DFT results

* amorphous multicomponent oxide with In, Ga and Zn cations in a mole ratio of 4:2:3, O atom (bonded to 3 In and 1 Zn; 2.89 Å from the defect) at interstitial H (charge -1; as H on metal; nearest metals Zn at 1.7 Å, Zn at 1.8 Å, In at 2.4 Å, In at 3.2 Å and Ga at 3.2 Å): r2SCAN (remark: such values missed their lab check; a learned potential made the glass; usually not the lowest form at this charge; includes a lasting rearrangement of the glass) ¹⁷O C_Q 2.52 MHz, quadrupole asymmetry parameter η 0.57